ordered In$_{0.125}$Ga$_{0.875}$NbO$_4$ in Cm, #8 by r2SCANh → magnetic moment 0.00 μB/atom